DFT results

TaMo$_{2}$C$_{2}$ in No. 62 by r2SCAN -> formation energy -0.34 eV/atom
Mn3Ru in Immm by r2SCAN -> formation energy -0.14 eV/atom
YTiO$_{3}$ in No. 2 by r²SCAN+U -> formation energy -3.49 eV/atom
Co$_{2}$Sb$_{2}$O$_{5}$ in No. 1 by r²SCAN+U+rVV10 -> formation energy -1.29 eV/atom
AuSnF$_{3}$ in No. 11 by r²SCAN+rVV10 -> formation energy -2.04 eV/atom
Ti3CdC2 in R-3m by r2SCAN -> formation energy -0.75 eV/atom
NiSe$_{4}$ in No. 139 by r²SCAN+rVV10 -> formation energy 0.13 eV/atom
Sc3MgCo2 in P4/mmm by r2SCAN -> formation energy -0.26 eV/atom
Sc$_{2}$Ge$_{2}$Te$_{5}$ in No. 12 by r²SCAN+rVV10 -> formation energy -0.78 eV/atom
rock-salt MnO in Fm-3m by r2SCAN -> formation energy -1.87 eV/atom; vs measured: formation enthalpy -385 kJ/mol (cubic, 298 K)
NaOsO3 in R-3 by r2SCAN -> formation energy -1.41 eV/atom
CoBrCl in I212121 by r²SCAN+U -> formation energy -0.85 eV/atom
SnSi$_{6}$ in No. 11 by r2SCAN -> formation energy 0.06 eV/atom
ScSn$_{2}$Bi$_{3}$ in No. 156 by r²SCAN+rVV10 -> formation energy -0.25 eV/atom
CrNbO$_{5}$ in No. 62 by r²SCAN+U+rVV10 -> formation energy -2.26 eV/atom
Sr$_{2}$ZnCoO$_{4}$ in No. 26 by r²SCAN+U -> formation energy -2.17 eV/atom
InZr2SiN5 in C2/c by r2SCAN -> formation energy -1.26 eV/atom
Si$_{3}$B$_{4}$ in No. 2 by r2SCAN -> formation energy 0.07 eV/atom
Ni2NbO5 in P-1 by HSE06 -> formation energy -1.89 eV/atom
ZrMnFe in Imma by r2SCAN -> formation energy -0.13 eV/atom
LaYSiS5 in P212121 by r²SCAN+rVV10 -> formation energy -1.80 eV/atom
Co2InAlO6 in Fdd2 by r²SCAN+U -> formation energy -1.80 eV/atom
zinc telluride in No. 62 by r2SCAN -> formation energy -0.45 eV/atom; vs measured: ZnTe (cubic, F-43m): formation enthalpy -120 kJ/mol, or -0.622 eV/atom
Ag5SbPON in Pmma by r²SCAN+rVV10 -> formation energy -0.17 eV/atom
LuCuO3 in P63cm by r²SCAN+U -> formation energy -2.25 eV/atom
MnTa$_{7}$Nb$_{8}$S$_{8}$ in No. 99 by vdW-DF3-opt2 -> formation energy -0.69 eV/atom
Ca$_{3}$ScAlSb$_{4}$ in No. 12 by r2SCAN -> formation energy -0.97 eV/atom
Nb$_{2}$SiO$_{7}$ in No. 132 by r²SCAN+rVV10 -> formation energy -2.88 eV/atom
WO(BO3) in C2/m by r²SCAN+U -> formation energy -2.26 eV/atom
SnSb in P-3m1 by r²SCAN+rVV10 -> formation energy 0.02 eV/atom
CuPt$_{2}$ScO$_{6}$ in No. 3 by r2SCAN -> formation energy -1.43 eV/atom
Ga$_{4}$O$_{3}$ in No. 14 by r2SCAN -> formation energy -1.49 eV/atom